DFT results

BaLaAl (space group Cmcm, No. 63) was studied in r2SCAN, where its atomic volume equals 42 Å3/atom. Within r2SCAN, Ca$_2$Rh$_2$Sn$_3$ (space group C2/m, No. 12) is found to have a Ca-3d N(E$_F$) per eV per Ca atom of 0.29, a Rh-4d N(E$_F$) per eV per Rh atom of 0.52, a Sn-5s N(E$_F$) per eV per Sn atom of 0.049 and a Sn-5p N(E$_F$) per eV per Sn atom of 0.36. Within r2SCAN, CuInMo$_2$O$_8$ (space group C2/c, No. 15) is found to have an electron effective mass along the b axis of 1.4 mₑ, a conduction-band effective mass 38° off the bc-plane normal of 1.4 mₑ and an effective electron mass at 38° to the c direction of 4.7 mₑ. HfZr$_2$Pd$_2$ (space group P4/mbm, No. 127) was studied in r2SCAN, where its Hf-5d N(E$_F$) per eV per Hf atom equals 1.31, its Zr-4d N(E$_F$) per eV per Zr atom equals 0.99 and its Pd-4d N(E$_F$) per eV per Pd atom equals 0.18. SrPtAu$_{11}$ (space group C2/m, No. 12) was studied in r2SCAN, where its unscreened Drude ħω_p equals 4.99 eV, its lowest of the three principal unscreened plasma energies equals 3.85 eV, its −ε′/ε″ (633 nm) equals 0.53, its α$_s$ (opaque sample) equals 36 %, its visible transmittance T$_{vis}$ at a film thickness of 10 nm equals 32 % and its hyperbolic spectral bandwidth Δ(ħω) equals 0.00 eV. Y$_2$ZnMnO$_6$ (space group P2$_1$/c, No. 14) was studied in r2SCAN+U, where its absolute difference between majority- and minority-spin VBM energies equals 0.03 eV and its fully spin-polarised energy range at the bottom of the conduction band equals 0.95 eV. C6H15N3O7 (space group P21) was studied in r2SCAN+rVV10, where its avg. Bader vol. (C) equals 7.1 Å^3, its avg. Bader vol. (H) equals 4.4 Å^3, its avg. Bader vol. (O) equals 16.4 Å^3 and its avg. Bader vol. (N) equals 10.2 Å^3. Ba$_3$AlN$_3$ (space group P6$_3$/m, No. 176) was studied in r2SCAN with spin–orbit coupling, where its valence-band spin-splitting energy equals 0.00 meV, its k-linear spin-splitting coefficient of the valence band equals 0.00 eV Å, its conduction-electron spin splitting equals 0.00 meV and its CB spin-splitting coefficient α equals 0.00 eV Å. Zr$_5$Bi$_3$S (space group P6$_3$/mcm, No. 193) was studied in r2SCAN, where its unscreened Drude ħω_p equals 2.74 eV, its lowest of the three principal unscreened plasma energies equals 2.24 eV, its energy of the lowest plasmon mode equals 17.49 eV, its −ε′/ε″ (633 nm) equals 0.16, its α$_s$ (opaque sample) equals 43 % and its visible transmittance T$_{vis}$ at a film thickness of 10 nm equals 28 %. YMg7Zn5 (space group Imm2) was studied in r2SCAN, where its atomic volume equals 19 Å3/atom. CaYPt$_2$Ga$_2$ (space group P$\bar{3}$m1, No. 164) was studied in r2SCAN, where its intensity reflection coefficient at 450 nm equals 41 %, its intensity reflection coefficient at 550 nm equals 52 %, its intensity reflection coefficient at 633 nm equals 62 % and its intensity reflection coefficient at 650 nm equals 63 %. Sr$_2$Mg$_5$Ga$_3$ (space group P$\bar{4}$m2, No. 115) was studied in r2SCAN, where its intensity reflection coefficient at 450 nm equals 65 %, its intensity reflection coefficient at 550 nm equals 65 %, its intensity reflection coefficient at 633 nm equals 60 % and its intensity reflection coefficient at 650 nm equals 60 %. Cs$_4$OsO$_6$ (space group R$\bar{3}$c, No. 167) was studied in r2SCAN shifted to the HSE06 gap, where its direct absorption edge (α = 1 μm⁻¹) equals 2.95 eV, its calculated onset–gap separation (E$_{onset}$ − E$_{gap}$) equals 0.15 eV, its direct absorption edge (α = 10 μm⁻¹) equals 3.09 eV, its α at 589 nm (direct transitions only) equals 0.00 per μm and its ideal solar cell efficiency for a 0.5 μm thick absorber with direct absorption only equals 5.2 %. Ag$_5$Au$_6$Ge (space group Immm, No. 71) was studied in r2SCAN, where its mean interband ε″ (800–2500 nm) equals 54. BaAgAs (space group P$\bar{6}$m2, No. 187) was studied in r2SCAN+rVV10, where its Pugh's ratio B/G equals 1.61, its longitudinal wave speed c$_L$ equals 3.88 km/s, its v$_t$ equals 2.26 km/s, its v$_m$ equals 2.51 km/s, its Θ$_D$ equals 248 K and its κ$_{min}$ equals 0.52 W m-1 K-1. Within r2SCAN with spin–orbit coupling, Mn$_2$FeSnN (space group P4/mmm, No. 123) is found to have a spin-only saturation magnetization μ₀M_s of 0.47 T.